Simulation summary

| Crystal | Symmetry | Functional | Result |
|---|---|---|---|
| triclinic PuTlSiS<sub>4</sub> | P-1 | r2SCAN+rVV10 | mean Bader charge (Tl) 0.70 e; mean Bader charge (Pu) 1.86 e; mean Bader charge (Si) 2.69 e; mean Bader charge (S) -1.31 e |
| tetragonal AgY<sub>2</sub>La<sub>2</sub> | I4/mmm | r2SCAN | mean Bader charge (La) -0.01 e; mean Bader charge (Y) 0.96 e; mean Bader charge (Ag) -1.80 e |
| hexagonal Al<sub>3</sub>Ru<sub>2</sub>NiU<sub>3</sub> | P-62m | r2SCAN | mean Bader charge (U) 1.18 e; mean Bader charge (Ni) -2.63 e; mean Bader charge (Ru) -1.96 e; mean Bader charge (Al) 1.01 e |
| Cs6TeI2Br2 | C2/m | r2SCAN+rVV10 | mean Bader charge (Cs) 0.80 e; mean Bader charge (Te) -1.45 e; mean Bader charge (I) -0.83 e; mean Bader charge (Br) -0.84 e |
| YZnGe | P63/mmc | r2SCAN | mean Bader charge (Y) 1.67 e; mean Bader charge (Zn) -0.36 e; mean Bader charge (Ge) -1.31 e |
| C6H6N9Na3O3 | P-62c | r2SCAN+rVV10 | mean Bader charge (Na) 0.89 e; mean Bader charge (C) 1.70 e; mean Bader charge (O) -1.27 e; mean Bader charge (N) -1.41 e; mean Bader charge (H) 0.61 e |
| U3Pt4 | R-3 | r2SCAN | mean Bader charge (U) 1.63 e; mean Bader charge (Pt) -1.22 e |
| tetragonal Zn<sub>2</sub>PtPd<sub>6</sub> | P4<sub>2</sub>/mnm | r2SCAN | mean Bader charge (Pd) -0.13 e; mean Bader charge (Pt) -0.43 e; mean Bader charge (Zn) 0.61 e |